DFT results

Task: estimate the HSE06 result for the neutral Se self-interstitial in Cd5Hg3S4Se4 in R3m (48-atom cell).
Answer: calculated widest gap near the Fermi level 1.008 eV and calculated gap between filled and empty levels 1.008 eV